First-principles data

Formula	Case	Theory	Remark	Initial-state O 1s core-level shift (CLS) from the mean O binding energy in the defect-free film [eV]	Initial-state O 1s core-level binding energy shift relative to the same atom in the defect-free structure [eV]
amorphous Ga-Zn oxide (Ga:Zn = 1:2)	O atom (bonded to 1 Ga and 2 Zn; to 1 Ga and 3 Zn without the defect; 3.46 Å from the defect) at an O vacancy holding two H (charge 0; as two H on metals; the missing O was bonded to 1 Ga and 3 Zn; nearest metals Zn at 2.0 Å, Ga at 2.2 Å, Zn at 2.3 Å, Zn at 2.3 Å and Ga at 3.3 Å)	r2SCAN	not checked against measurements; a learned potential made the glass; with the core hole its sign may differ	0.04	-0.23
amorphous InGaZnO4 (cooled at 270 K/ps)	O atom (bonded to 1 In, 1 Ga and 1 Zn; 3.89 Å from the defect) at an O vacancy with one H 2.3 Å away (charge -1; as H on metal; the missing O was bonded to 2 In and 2 Zn; the metals nearest to the vacant site are Zn at 1.6 Å, In at 1.8 Å, Zn at 1.9 Å, In at 2.3 Å and Ga at 3.4 Å)	r2SCAN	not checked against measurements; a learned potential made the glass; it may ionize in a larger cell; metals trap two of the electrons, and in HSE06 such forms are almost never as stable as charge +1; without the cell's charged background, about 0.2 eV higher per unit of positive charge; with the core hole its sign may differ	-0.91	-0.14
amorphous In-Ga oxide (In:Ga = 1:2)	O atom (bonded to 2 In and 1 Ga; 3.46 Å from the defect) at an O vacancy holding one H (charge -1; as H on metal; the missing O was bonded to 1 In and 2 Ga; nearest metals Ga at 1.7 Å, Ga at 1.9 Å, In at 2.2 Å, In at 3.2 Å and Ga at 3.5 Å)	r2SCAN	not checked against measurements; a learned potential made the glass; the structure isn't a minimum in HSE06; metals trap two of the electrons, and in HSE06 such forms are almost never as stable as charge +1; without the cell's charged background, about 0.2 eV higher per unit of positive charge; with the core hole its sign may differ	-0.79	0.03
a-InGaZnO (In:Ga:Zn = 2:3:1)	O atom (bonded to 2 Ga and 1 Zn; 3.73 Å from the defect) at interstitial H (charge +1; as a hydroxyl; nearest metals Ga at 2.4 Å, In at 2.5 Å, Ga at 2.5 Å, Ga at 2.8 Å and Ga at 3.0 Å)	r2SCAN	not checked against measurements; a learned potential made the glass; includes a lasting rearrangement of the glass; without the cell's charged background, about 0.2 eV higher per unit of positive charge; with the core hole its sign may differ	0.07	0.03
amorphous In-Ga oxide (In:Ga = 2:1)	O atom (neighbours Ga at 1.82 Å (which has 5 O), In at 2.09 Å (5 O), In at 2.31 Å (6 O); 2.55 Å from the defect) at interstitial H (charge -1; as H on metal; nearest metals Ga at 1.7 Å, In at 1.9 Å, Ga at 3.0 Å, In at 3.2 Å and In at 3.4 Å)	r2SCAN	not checked against measurements; a learned potential made the glass; the structure isn't a minimum in HSE06; usually not the lowest form at this charge; without the cell's charged background, about 0.2 eV higher per unit of positive charge; with the core hole its sign may differ	-0.78	-0.44